harmonic transition-state theory on r2SCAN+rVV10//rev-vdW-DF2 gives the reaction Rh(MeCp)(chd)* → Rh(chd)* + (MeCp)* on Rh(111) precovered with 7.6 O per nm² (1.57 nm² cell, chd: 1,3-cyclohexadiene) (remark: the same calculation in rev-vdW-DF2 missed its lab check on clean surfaces' barriers; includes a transfer of charge that depends on the cell, and is probably overstated; the layer has a lower arrangement that the search missed; the energy of spin polarization is rev-vdW-DF2's; the search may have missed a lower arrangement of the layer; the slab's lower magnetic state isn't used; may be too fast, as any rise to the separated fragments isn't counted) a log₁₀ of the forward rate constant k<sub>f</sub> (s⁻¹) at 200 °C of 2.8, a log₁₀ of the forward rate constant k<sub>f</sub> (s⁻¹) at 300 °C of 4.6 and a log₁₀ of the forward rate constant k<sub>f</sub> (s⁻¹) at 400 °C of 5.9.
harmonic transition-state theory on optB88-vdW//rev-vdW-DF2 gives HCHO* → CH<sub>2</sub>* + O* on Ru(0001) already carrying 2.9 × 10¹⁴ CH<sub>2</sub>CHCH<sub>2</sub>/cm² (1.02 nm² surface supercell) (remark: the same calculation in rev-vdW-DF2 missed its lab check on clean surfaces' barriers) a log₁₀ of the forward rate constant k<sub>f</sub> (s⁻¹) at 200 °C of 5.6, a log₁₀ of the forward rate constant k<sub>f</sub> (s⁻¹) at 300 °C of 7.0, a log₁₀ of the forward rate constant k<sub>f</sub> (s⁻¹) at 400 °C of 8.0 and a log10 of the reverse rate constant in s⁻¹ at 300 °C, per site at unit coverages of -2.4.
harmonic transition-state theory on r2SCAN+rVV10//rev-vdW-DF2 predicts that the reaction Ir(EtCp)(chd)* → Ir(cyclo[C(CHCH3)CHCHCHCH])(chd)* + H* on Ir(111) precovered with 5.6 NH per nm² (1.61 nm² cell, chd: 1,3-cyclohexadiene) (remark: the same calculation in rev-vdW-DF2 missed its lab check on clean surfaces' barriers; the layer rearranges into a lower form than its reference; the barrier may be too high, as the path starts above the reactants' lowest state; counts from the reactant's rearranged layer; the top may be too high, as its layer is in a higher form than the reactant's; the search may have missed a lower arrangement of the layer; may be too fast, as any rise to the separated fragments isn't counted) has a log₁₀ of the forward rate constant k<sub>f</sub> (s⁻¹) at 200 °C of -0.2, a log₁₀ of the forward rate constant k<sub>f</sub> (s⁻¹) at 300 °C of 2.0 and a log₁₀ of the forward rate constant k<sub>f</sub> (s⁻¹) at 400 °C of 3.6.
harmonic transition-state theory on r2SCAN+rVV10//rev-vdW-DF2 gives the elementary step MoOCl<sub>3</sub>* → MoCl<sub>3</sub>* + O* on Zn-covered Mo(110) with 14.3 preadsorbed Zn atoms per nm² (1.12 nm² surface supercell) (remark: the same calculation in rev-vdW-DF2 missed its lab check on clean surfaces' barriers; may be too fast, as any rise to the separated fragments isn't counted) a log₁₀ of the forward rate constant k<sub>f</sub> (s⁻¹) at 200 °C of -6.4, a log₁₀ of the forward rate constant k<sub>f</sub> (s⁻¹) at 300 °C of -3.0, a log₁₀ of the forward rate constant k<sub>f</sub> (s⁻¹) at 400 °C of -0.6 and a log₁₀ of the surface reaction probability per collision from the gas phase at 300 °C of -1.5.